DFT results

Within RPBE ΔSCF on r²SCAN+rVV10 geometries, a surface Ru atom (bonded to H, 6 Al and 4 Ru, and to C of the adsorbate; 0.1 Å above the adsorbate-free surface's top heavy atom; one of 2 alike) beside reacted GaEt3 (split into C2H5Ga (on Al and Ru) and 2 × C2H5 (on Ru)) on clean (110)-oriented RuAl surface (coverage 1.00 per nm²) (remark: its lab check passed, but had no case like this; other products may be lower) is found to have a Ru 3d5/2 chemical shift referenced to the substrate's own Ru 3d5/2 line of 0.07 eV.